Simulation summary

formula  symmetry  system  functional  elastic strain energy [meV per atom]  σ$_{uniaxial}$ (tensile > 0) [GPa]
Ba4Ta2O9  P63/m  +2.4% uniaxial strain along [1-100], other dimensions held  DFT-r2SCAN  3.902  3.241
tetragonal GaCu$_{2}$Sc$_{2}$  P4/mbm  -1.2% uniaxial strain along [110]  PET-OMat-S (machine-learned potential)  0.804  -1.224